| compound | symmetry | system | functional | remark | relative energy (rocksalt phase = 0) [meV per atom] |
|---|---|---|---|---|---|
| germanium telluride | P6₃mc | - | DFT (r2SCAN) | doubtful: it includes the strain energy of another functional's geometry | 129.1 |
| wurtzite magnesium oxide | P6₃mc | - | DFT-PBE | - | 72.00 |
| erbium monosulfide | P6₃/mmc | - | DFT-PBEsol | doubtful: it includes the strain energy of another functional's geometry | 180.4 |
| BaO | P63/mmc | - | DFT (LDA) | - | 50.72 |
| yttrium nitride | P6̄m2 | - | DFT-PBE | - | 472.1 |
| AgCl | P63mc | - | DFT (LDA) | doubtful: it includes the strain energy of another functional's geometry | 42.84 |
| GeS | P63mc | - | PET-MAD-S 1.6 (machine-learned potential) | - | 123.5 |
| lutetium monotelluride | F4̄3m | - | PET-OMat-S (machine-learned potential) | - | 405.9 |
| rhombohedral germanium selenide | - | - | DFT (r2SCAN) | doubtful: it includes the strain energy of another functional's geometry | -27.89 |
| lead sulfide | P6₃/mmc | wurtzite-type initial configuration | DFT (LDA) | doubtful: it includes the strain energy of another functional's geometry | 144.4 |
| rubidium fluoride | Pm3̄m | - | DFT (LDA) | - | 46.50 |
| barium sulfide | P6₃/mmc | wurtzite-type initial configuration | PET-OMAD-S (machine-learned potential) | - | 123.7 |
| zinc-blende lithium fluoride | - | - | DFT (LDA) | - | 68.03 |
| ScN | P63/mmc | started as NiAs type | DFT-PBEsol | - | 350.5 |
| lead selenide | Cmcm | - | revPBE | doubtful: it includes the strain energy of another functional's geometry | 52.12 |
| rubidium bromide | P6₃/mmc | - | DFT (r2SCAN) | doubtful: it includes the strain energy of another functional's geometry | 65.25 |
| germanium antimonide | F4̄3m | - | DFT (r2SCAN) | doubtful: it includes the strain energy of another functional's geometry | 158.0 |
| zinc-blende tin telluride | - | - | MS2 | doubtful: it includes the strain energy of another functional's geometry | 374.1 |
| wurtzite indium antimonide | - | Cmc2₁ starting structure | DFT (LDA) | doubtful: it includes the strain energy of another functional's geometry | -77.72 |
| magnesium telluride | Fm3̄m | relaxed from P3221 | DFT (LDA) | doubtful: it includes the strain energy of another functional's geometry | 2.25 |
| tantalum carbide | P6₃/mmc | - | DFT-PBE | doubtful: it includes the strain energy of another functional's geometry | 172.5 |
| vanadium monoselenide | P6₃/mmc | - | PW91 | doubtful: it includes the strain energy of another functional's geometry | -178.1 |
| lead telluride | Cmcm | - | RPBE | doubtful: it includes the strain energy of another functional's geometry | 37.96 |
| CdTe | I4/mmm | - | DFT (LDA) | - | 0.32 |
| LuS | P63/mmc | - | DFT-PBEsol | doubtful | 91.75 |
| zinc-blende calcium sulfide | - | - | DFT (LDA) | doubtful: it includes the strain energy of another functional's geometry | 364.9 |
| NiAs-type magnesium selenide | P6₃/mmc | - | PET-OMAD-S+D3(BJ) (machine-learned potential) | - | 8.33 |
| lithium bromide | F4̄3m | - | SevenNet-0+D3(BJ) (machine-learned potential) | - | 25.84 |
| hafnium nitride | F4̄3m | - | PET-OMAD-S (machine-learned potential) | - | 334.0 |
| delta′-niobium nitride | P6₃/mmc | - | PET-OMAD-S (machine-learned potential) | - | -154.2 |